Calculated properties

formula, space group, case, method, remark, result
monoclinic BaF2I2Sr, P2_1/m, -, SevenNet-0 (machine-learned potential), -, bulk modulus 17 GPa
CdZnO2, Pmc21, "(010) surface, 6.0 Å film", MACE-MPA-0+D3(BJ) (machine-learned potential), -, surface energy 0.93 J/m2
monoclinic ordered GaAs0.875Sb0.125, Cm, -, optB88-vdW, -, calculated gap between filled and empty levels 0.000 eV
FeB-type SiTi, Pnma, -, PBE, -, density of states within about 0.2 eV of the Fermi level 0.312 states/eV per atom
In6Se5S, Cm, "sheet, 2 layers", PET-OMat-S+D3(BJ) (machine-learned potential), -, cleavage energy 0.32 J/m2
orthorhombic CuSnZn, Fmmm, "(110)-oriented surface, 6.8 Å thick film", PBEsol, -, density of states within about 0.2 eV of the Fermi level 0.255 states/eV per atom
rhombohedral GaInO4Zn, R3m, "(11-20)-oriented surface, 6.6 Å thick film", r2SCAN, -, surface energy 1.21 J/m2
ScAlN2, R3m, "neutral Al interstitial, 28-atom cell", r2SCAN, "doubtful: the moment doesn't fit the electron count, so bands are partly filled on this k-mesh", net spin moment of the cell 1.946 μB; largest spin moment on one atom 0.216 μB